Crystal; Space group; System; Functional; Shortest Ga–Ga distance [Å]
Mn-Al-Ga compound Mn3Al9Ga; C2/m; dopant pair: middle; r2SCAN; 4.056